First-principles data

Within PET-OMat-S (machine-learned potential), Pd4GeSi (P4/mmm) is found to have a bulk modulus of 140 GPa.